First-principles data

| compound | space group | case | theory | remark | ¹³C isotropic hyperfine parameter a_iso [MHz] | ¹³C anisotropic hyperfine parameter b (A∥ = a + 2b) [MHz] |
|---|---|---|---|---|---|---|
| C | Fd-3m, cubic | nearest-neighbor Ge_C–B_C pair, charge 0, spin 1/2, about C3v symmetry, nucleus: C with 4 C at 1.53 to 1.55 Å, 2.29 Å from the atom with the most spin, mean of 3 alike | r2SCAN on HSE06 geometries | in a test radical the isotropic part was over 25% off the all-electron value | 27.3 | 5.91 |
| 3C-SiC | F-43m, cubic | point defect Pt_Si, 3C polytype, charge -1, spin 3/2, about Td symmetry, nucleus: C with 4 Si at 1.89 Å, 5.66 Å from the atom with the most spin, mean of 12 alike | r2SCAN on HSE06 geometries | in a test radical the isotropic part was over 25% off the all-electron value | 0.67 | 0.11 |